{"formula": "Mg5SeS4", "sg": "I4/mmm", "case": "at 600 K", "xc": "r²SCAN", "lattice thermal conductivity [W/(m K)]": 3.7, "isotopically pure lattice thermal conductivity [W/(m K)]": 3.7, "lattice thermal conductivity in 100 nm grains [W/(m K)]": 2.6, "lattice thermal diffusivity [mm²/s]": 1.6, "isochoric heat capacity [MJ/(m³ K)]": 2.22, "heat capacity weighted anharmonic linewidth percent of frequency": 5.9}